First-principles data

La₂CoFeO₆ (C2/m, monoclinic) by r2SCAN+U, averaged at 300 K → average hole effective mass 0.93 mₑ